With transition-state theory on ωB97M-V//r2SCAN+rVV10, we obtain for the reaction [C2H3O2]* + HfCp(NMe2)3 → NMe2* + [C2H3O2]Hf(C5H5)(NMe2)2* (HfCp(NMe2)3 = (cyclopentadienyl)tris(dimethylamido)hafnium) at a full inhibitor layer of acetic acid (bound by AcOH + OH* → C2H3O2* + H2O; 6.7 per nm²), less one molecule per cell, on amorphous HfO2 with 6.7 OH per nm² (1.19 nm² cell, gas at 10 Pa) (remark: not checked against measurements; one patch of a glass that a learned potential made; with estimated vibrations) a log10 of the rate constant of the reaction from the adsorbed state in s⁻¹ (250 °C) of -14.0.
Calculations on the reaction O-[C3H9Si]* + Ru(EtCp)2 → O-Ru(EtCp)* + [C3H9Si]EtCp (Ru(EtCp)2 = bis(ethylcyclopentadienyl)ruthenium) at a full inhibitor layer of (dimethylamino)trimethylsilane (bound by SiMe3(NMe2) + H* → SiC3H9* + C2H7N; 2.8 per nm²), less one molecule per cell, on a-SiO₂ slab with 4.1 surface OH per nm² (10 Pa gas pressure, 1.45 nm² cell) with transition-state theory on HSE06-D3(BJ)//r2SCAN+rVV10 (remark: not checked against measurements; a higher saddle may lie on the way; from a constrained structure, not a true saddle; one patch of a glass that a learned potential made; the slab has a lower form; with estimated vibrations) yield a log10 of the rate constant of the reaction from the adsorbed state in s⁻¹ (250 °C) of -29.8.
Calculations on the reaction [C5H4N]* + Hf(NEtMe)4 → NEtMe* + [C5H4N]Hf(NEtMe)3* (Hf(NEtMe)4 = tetrakis(ethylmethylamido)hafnium) at a full inhibitor layer of pyridine (bound by pyridine → C5H4N* + ½ H2; 4.7 per nm²), less one molecule per cell, on clean (111) facet of Cu (10 Pa gas pressure, 1.48 nm² cell) with transition-state theory on rev-vdW-DF2//r2SCAN+rVV10 (remark: not checked against measurements; a surface atom is drawn up, over an unknown barrier; from a constrained structure, not a true saddle; with estimated vibrations) yield a log10 of the rate constant of the reaction from the adsorbed state in s⁻¹ (250 °C) of -14.7.
Calculations on the reaction [C8H20NSi]* + HfCp(NMe2)3 → NMe2* + [C8H20NSi]Hf(C5H5)(NMe2)2* (HfCp(NMe2)3 = (cyclopentadienyl)tris(dimethylamido)hafnium) at a full inhibitor layer of butyl(dimethylamino)dimethylsilane (bound by SiMe2(nBu)(NMe2) → SiC8H20N* + ½ H2; 2.0 per nm²), less one molecule per cell, on bare W(110) (1.48 nm² cell, gas at 10 Pa) with transition-state theory on rev-vdW-DF2//r2SCAN+rVV10 (remark: not checked against measurements; with estimated vibrations) yield a log10 of the rate constant of the reaction from the adsorbed state in s⁻¹ (250 °C) of -13.2.